{"compound": "Ta2SnO6", "space_group": "C2/m", "system": "(110) surface, 10.6 Å film", "method": "HSE06", "CBM depth below vacuum [eV]": 4.01}
{"compound": "In3GaPSb3", "space_group": "R3m", "system": "neutral Ga interstitial, 32-atom cell, from the pure elements", "method": "MS1", "remark": "doubtful: it includes the strain energy of another functional's geometry", "defect formation enthalpy ΔH_f [eV]": 1.34}
{"compound": "Ta4W5Mo", "space_group": "P4/mmm", "system": "(110) facet, 4.5 Å film", "method": "r2SCAN", "work function φ [eV]": 4.68}
{"compound": "MgLa2Zn3In4", "space_group": "P-4m2", "system": "neutral In-on-Zn antisite (4-fold site), 30-atom cell", "method": "PBEsol", "electronic DOS in a window of about ±0.4 eV centered on the Fermi energy [states/eV per atom]": 0.331}
{"compound": "Li6NCl3", "space_group": "P-3m1", "system": "(11-20) facet, 7.2 Å film", "method": "TASK", "valence band maximum below the vacuum level [eV]": 3.16}
{"compound": "HgZn2S3", "space_group": "R3m", "system": "Al substituting for Zn (site 1 of 2), 1 in 8", "method": "HSE06", "theoretical largest eigenvalue gap in the neighborhood of the Fermi level [eV]": 1.419, "theoretical E_gap (HOMO-LUMO) [eV]": 0.000}
{"compound": "Ba2AuN", "space_group": "R3m", "system": "(11-20) facet, 6.0 Å film", "method": "BEEF-vdW", "remark": "doubtful: it includes the strain energy of another functional's geometry", "surface energy [J m-2]": 0.51}
{"compound": "Pt5PdGe2Si", "space_group": "Cm", "system": "neutral Pt vacancy (site 2 of 3), 27-atom cell", "method": "rev-vdW-DF2", "electronic DOS in a window of about ±0.4 eV centered on the Fermi energy [states/eV per atom]": 0.251}